Formula; Symmetry; Case; Method; Result
Zr4N; -; (110) film, about 11 Å thick, with Ti for the outermost Zr; DFT (PBEsol); "mean NN distance 2.149 Å; vertical height h between the lowest and highest atoms 9.393 Å; first-neighbor distance from a substitutional site to the film's host atoms 1.944 Å"
Hf4Zr2CoBi2; Amm2; -; r²SCAN+rVV10; DOS within ~0.4 eV of E_F 0.699 states/eV per atom